Simulation summary

crystal, space group, case, theory, remark, result
trigonal ordered ZnTe0.8Se0.2, #156, aluminum interstitial, r2SCAN+rVV10, with one Zn atom pushed out of its site, V(host + one Al atom) − V(host) 30.3 Å³
MgCd3Te4, Amm2, interstitial Al, r2SCAN+rVV10, -, V(host + one Al atom) − V(host) 35.9 Å³; net spin moment change of the simulation cell after inserting one aluminum atom 0.00 μ_B
Cd5ZnO6, C2/m, interstitial Al, r2SCAN, -, V(host + one Al atom) − V(host) 36.4 Å³; net spin moment change of the simulation cell after inserting one aluminum atom 0.00 μ_B
zinc blende InP, #216, aluminum interstitial, r2SCAN+rVV10, -, V(host + one Al atom) − V(host) 30.8 Å³; net spin moment change of the simulation cell after inserting one aluminum atom 0.00 μ_B
tetragonal Ga4SnSb2Te, #121, aluminum interstitial, r2SCAN+rVV10, with one Ga atom pushed out of its site, V(host + one Al atom) − V(host) 33.0 Å³
rutile TiO2, P42/mnm, interstitial Al, r2SCAN, -, V(host + one Al atom) − V(host) 12.9 Å³; net spin moment change of the simulation cell after inserting one aluminum atom 2.93 μ_B
triclinic Zr7O8N4, #1, aluminum interstitial, r2SCAN, -, V(host + one Al atom) − V(host) 12.5 Å³; net spin moment change of the simulation cell after inserting one aluminum atom 0.00 μ_B